First-principles data

Q: What does r2SCAN give for Li2BaMg2Si2 [R-3m]?
A: The D_calc is 2.70 g cm⁻³, the formation energy with respect to competing phases is -5 meV atom⁻¹, the E_coh per atom is 2.93 eV atom⁻¹ and the density of states at the Fermi level is 0.06 per eV per atom.

Q: What does r2SCAN+rVV10 give for tetragonal HgCs3H4F [I4/mcm]?
A: The D_calc is 5.06 g cm⁻³, the formation energy with respect to competing phases is -6 meV atom⁻¹ and the E_coh per atom is 2.31 eV atom⁻¹.

Task: estimate the r2SCAN result for tetragonal BaO2 [I4/mmm].
Answer: D_calc 5.65 g cm⁻³, formation energy with respect to competing phases -208 meV atom⁻¹ and E_coh per atom 4.66 eV atom⁻¹
In experiments on BaO2 (I4/mmm), the density is 5.43 g/cm³ (tetragonal).

Q: What does r2SCAN give for trigonal Sc3BN [P3m1]?
A: The D_calc is 3.40 g cm⁻³, the formation energy with respect to competing phases is 249 meV atom⁻¹, the E_coh per atom is 5.52 eV atom⁻¹ and the density of states at the Fermi level is 0.26 per eV per atom.